When migration of the O atom deeper into tetragonal WSi2 at its Si-terminated (112) surface (the most weakly bound atom of an adsorbed layer of 9.7 O atoms/nm² (8 per cell), with the others left on the surface, from its most stable site on the surface to that up to 2.15 Å deep) is calculated with rev-vdW-DF2 (remark: not checked against measurements; the layer reconstructs the surface, and other reconstructions may be lower), the overall activation energy (no ZPE) is 1.72 eV, the zero-point energy correction to the barrier is -0.04 eV and the attempt frequency at 300 °C is 7.6e+12 s⁻¹.
We ran r2SCAN ΔSCF on r2SCAN+rVV10 geometries on a C atom (in C3H9AlNO; bonded to H, O and 2 C) of the adsorbed product of the step N-AlMe(OiPr)* + NH3 → N-Al(NH2)(OiPr)* + CH4 (earlier: AlMe2(OiPr) monomer binds at N-H and loses Me as CH4) on AlN(10-10), with one NH2 on each top Al and one H on each top N (coverage 1.08 per nm²) (remark: its lab check passed, but had no case like this; the product may have lower forms) and found that its C 1s core-electron binding energy (CEBE) from the adsorbate-free substrate's vacuum level on a scale anchored to one measured line is 290.95 eV.
We ran ωB97X-D3(BJ) on the gas-phase reaction Al(CH3CH(CH3)O)(CH3)2 + Si(NH2)4 → Al(NHSi(NH2)3)(CH3CH(CH3)O)(CH3) + CH4 (second reactant: a molecular model of an amino group; surface modeled: silicon nitride) (remark: the new group bends back onto the metal, which a surface may not allow) and found that its ΔS_rxn at 298 K and 1 bar is -63.5 J/(mol K) and its ΣZPE(products) − ΣZPE(reactants) is 2.7 kJ mol⁻¹.
We ran optB88-vdW//rev-vdW-DF2 on the reaction Ru(PhEt)(chd)* + O* → Ru(cyclo[C(CHCH3)CHCHCHCHCH])(chd)* + OH* on Ru(0001) (PhEt: ethylbenzene, chd: 1,3-cyclohexadiene) (remark: this method puts whole depositions too far uphill) and found that its energy of reaction with all species adsorbed separately is -1.79 eV.
When Mn_i in Si (charge +2, spin 5/2, about Td symmetry, nucleus: Si with 4 Si at 2.35 to 2.36 Å, 5.96 Å from the atom with the most spin, mean of 12 alike) is calculated with DD-PBE0 on HSE06 geometries (remark: the isotropic part lacks core polarization), the isotropic hyperfine constant a(²⁹Si) is -0.43 MHz and the silicon-29 dipolar hyperfine coupling constant (A∥ − A_iso)/2 is -0.23 MHz.
When V_O in quartz (SiO2) [P3221, No. 154] (in its lowest form at each charge) is calculated with DFT-HSE06 (remark: not checked against measurements), the (+2/0) charge transition level above the VBM at -1.5% hydrostatic volume change is 2.490 eV, the (+2/0) charge transition level above the VBM at +1.5% hydrostatic volume change is 2.514 eV, the CTL (+2/0) referenced to the valence band edge, -2% in-plane biaxial strain on (001) is 2.493 eV, the CTL (+2/0) referenced to the valence band edge, +2% in-plane biaxial strain on (001) is 2.519 eV, the ε(+2/0) − E_VBM for the lowest-energy orientation under [100] uniaxial stress at -1% strain is 2.494 eV and the ε(+2/0) − E_VBM for the lowest-energy orientation under [100] uniaxial stress at +1% strain is 2.497 eV.
We ran r2SCAN with HSE06 band edges on Si_i in cubic Sc2O3 [Ia-3, No. 206] (remark: a lower state may be missing; such peaks were too low in GaN) and found that its peak photon energy emitted if hole capture by the 0 charge state is radiative is 3.07 eV.
We ran CCSD(T)//ωB97X-D3(BJ) on the gas-phase protolysis MoO2Cl2 + HN(CH3)2 → MoO2(N(CH3)2)Cl + HCl (remark: the same calculation in ωB97M-V missed its lab check on activation energies; its basis overbinds saddles with such heavy atoms, so the barrier is probably too low) and found that its enthalpy barrier at 298 K with respect to the free reactants on the singlet potential energy surface is 34.9 kJ mol⁻¹.
We ran RPBE//rev-vdW-DF2 on CH2CNH* on Si-terminated TaSi2(10-12) (remark: the same calculation in rev-vdW-DF2 missed its lab check on binding energies) and found that its adsorption free energy in the harmonic approximation at 200 °C and 10 Pa is 0.03 eV, its adsorption free energy in the harmonic approximation at 300 °C and 10 Pa is 0.32 eV and its adsorption free energy in the harmonic approximation at 400 °C and 10 Pa is 0.61 eV.
We ran optB88-vdW//rev-vdW-DF2 on the elementary step SiClF2* + * → SiClF* + F* on Mo3Si(110) with Si termination (remark: not checked against measurements) and found that its energy of reaction with all species adsorbed separately is 0.44 eV.
We ran r2SCAN-D4/SMD//B3LYP-D4 on the Al-O cleavage reaction in the wet etch of Al silicate by aqueous HF2⁻ (model cluster Al(OH)2(H2O)-OSi(OH)3) (3 further explicit waters, etchant at 1 mol/L, a path on which the metal first binds the new group) (remark: this method missed its lab check; includes the metal's uptake of water; the metal may hold too few waters; forms with a further bridge, which can be much lower, were left out) and found that its complexation free energy at 25 °C (reactant complex minus separated reactants) is -30.5 kJ mol⁻¹, its free energy of TS1 (Al–F formation with H transfer) relative to the isolated reactants at 25 °C is -7.5 kJ mol⁻¹, its relative Gibbs energy of intermediate 1 (bond intact, new group other than H2O on the metal center, 25 °C, separated reactants = 0) is -63.3 kJ mol⁻¹, its G(TS2) − ΣG(isolated reactants) for the Al–F bond-forming step at 25 °C is -37.6 kJ mol⁻¹, its free energy of intermediate 2, with the bond unbroken and a new non-aqua ligand on the metal centre, relative to the isolated reactants at 25 °C is -93.8 kJ mol⁻¹ and its ΔG(TS3, 3 H transfers) vs. separated reactants at 25 °C is -47.3 kJ mol⁻¹.
We ran rev-vdW-DF2 on SiCHCH2 adsorbed on Al-terminated theta-CuAl2(001) and found that its shortest C-Al distance (adsorbate C, surface Al) is 2.03 Å, its shortest Si-Al distance (adsorbate Si, surface Al) is 2.40 Å, its shortest Si-Cu distance (adsorbate Si, surface Cu) is 2.47 Å, its longest C-H bond length in the adsorbate is 1.11 Å, its internal C-C bond length of the adsorbate is 1.53 Å and its carbon–silicon bond length in the adsorbate is 1.89 Å.
We ran r2SCAN-D4//ωB97X-D3(BJ) on electron-impact ion-pair formation from gas-phase TeOF2 giving TeF2⁺ and O⁻ (remark: not checked against measurements) and found that its 0 K thermochemical threshold energy is 12.18 eV.
We ran DFT-HSE06 on Eu-doped tetragonal (P42/nmc) HfO2 with Eu on 6.25% of cation sites and compensating vacancies on 1.56% of O sites (stress-free, one quasi-random Hf30Eu2O63 cell) (remark: the same calculation in r2SCAN+rVV10 missed its lab check; the tetragonal cell is distorted, and is tetragonal only on average; the cell is held, and may deform if free) and found that its mean static dielectric constant at fixed strain is 34.8, its lowest principal static κ at fixed strain is 22.1, its middle principal static relative permittivity at fixed strain is 36.7 and its largest eigenvalue of the static dielectric tensor at fixed strain is 45.7.
When a shorted capacitor of tetragonal (P4mm) BaTiO3 (001) between Au(001) electrodes (16 cation planes thick, ending in TiO2 below and BaO above, fcc Au strained to fit the film, abrupt single-domain model, polarized toward the top interface, reached by spontaneous reversal from the opposite polarity) is calculated with HSE06 band edges on the r2SCAN+rVV10 line-up (remark: this method missed its lab check; sensitive to the k-mesh; a band edge is near the Fermi level in r2SCAN+rVV10, so carriers may spill into the film), the electron injection barrier at the electrode from which the polarization points away is 0.59 eV, the conduction-band offset from the electrode Fermi level (P toward the interface) is 0.78 eV, the p-type SBH (polarization away from the interface) is 2.75 eV and the depth of the valence-band maximum below the electrode Fermi level (P toward the interface) is 2.56 eV.
We ran r2SCAN on HSE06 geometries on V_Hf in monoclinic HfO2 [P21/c, No. 14] (charge -1, spin 1/2, about C1 symmetry, nucleus: O with 2 Hf at 1.91 to 1.96 Å, 2.55 Å from the atom with the most spin) (remark: the state is in doubt) and found that its ¹⁷O NQCC is 1.19 MHz and its atomic spin population (Voronoi partitioning) is 0.033 electrons.
When H_i-B_C in 4H-SiC (4H polytype, charge 0, Cs symmetry) is calculated with PBEsol at r2SCAN's lattice, the H–B bond length at the defect is 1.205 Å.
We ran PBEsol ΔSCF on r2SCAN+rVV10 geometries on a C atom (in C8H10O2Ru; bonded to O and Ru, and to 2 W of the surface) of the adsorbed product of the step Ru(dmbd)(CO)3 → Ru(dmbd)(CO)2* + CO* (dmbd = 2,3-dimethylbutadiene) on bare W(110) (coverage 0.88 per nm²) (remark: not checked against measurements; the product may have lower forms) and found that its C 1s core-level shift (CLS), vacuum-referenced by adding the adsorbate-free surface's work function, from the C with bonded neighbors O and Ru in gaseous Ru(dmbd)(CO)3 is -2.91 eV.
We ran DFT-r2SCAN on SiGe (F-43m) with In replacing 1.56% of the Si atoms (3.7×10²⁰ cm⁻³) (ordered alloy, periodic array of neutral dopants, at the undoped r2SCAN lattice, no spin-orbit coupling) (remark: the same calculation in HSE06 missed its lab check) and found that its optical mass m_opt of the pristine host in the rigid-band approximation (RBA) at equivalent hole doping is 0.298 m_0 and its unscreened plasma energy E_p for an equal density of holes in the frozen band structure of the undoped crystal is 1.30 eV.
We ran DFT-PBEsol on TiO2 (anatase, 8 f.u.) with Ti partially replaced by 2 Ga and 1 W (lowest arrangement found, stress-free, space group Cm, the ideal anatase cell's axes a ≤ b) (remark: not checked against measurements; includes local shifts around the defects) and found that its average polar shift of Ti in the a direction is 0.000 Å, its polar displacement parallel to b averaged over titanium sites is 0.008 Å, its mean Ti polar displacement along the c axis is 0.026 Å and its point-charge polarization with formal ionic charges is 2.3 μC/cm2.
When the product complex of the gas-phase silylation MoO2(acac)2 + SiH4 → MoO2(SiH3)(acac) + Hacac (singlet; Hacac: acetylacetone (enol), acac: acetylacetonate) is calculated with PW6B95-D3(BJ)//ωB97X-D3(BJ) (remark: not checked against measurements), the enthalpy relative to the separated reactants at 298 K is 44.2 kJ mol⁻¹.
We ran LAK on r2SCAN geometries on an O atom (bonded to 2 Ga and 1 Zn; 3.61 Å from the defect) at an O vacancy (charge 0; the missing O was bonded to 1 In, 1 Ga and 1 Zn; nearest metals Zn at 1.6 Å, Ga at 1.8 Å, In at 2.5 Å, Zn at 2.6 Å and In at 3.1 Å) in InGaZnO4 (amorphous, low density, 5.24 g/cm³) (remark: such values missed their lab check; a learned potential made the glass) and found that its electric quadrupole coupling constant C_Q of the O-17 nucleus is 4.47 MHz.
We ran ωB97M-V//ωB97X-D3(BJ) on the gas-phase dissociation Zr(vinyl)(OMe)3⁻ → Zr(OMe)3⁻ + C2H3 (remark: not checked against measurements; the ion is at best metastable) and found that its dissociation energy (T = 0 K) is 2.88 eV.
When an O atom (bonded to 2 Si at 1.62 to 1.63 Å with an angle of 147°; 3.2 Å from the defect's centre; 3.8 Å into the amorphous SiO2 from the interface at the Si face (0001) of 4H-SiC) at a Si dangling bond (backed by three O) (charge 0; spin moment 1 μB; 4.6 Å into the amorphous SiO2 from the interface at the Si face (0001) of 4H-SiC) in a stack of SiO2/4H-SiC (polar faces) is calculated with PBEsol ΔSCF on HSE06 geometries (remark: atoms' shifts narrowly missed their lab check; one small model of the interface), the initial-state part of the defect-induced O 1s BE shift (same atom, with vs. without the defect) is 0.01 eV and the screening part of the defect-induced O 1s core-level shift (same atom, with vs. without the defect) is -0.02 eV.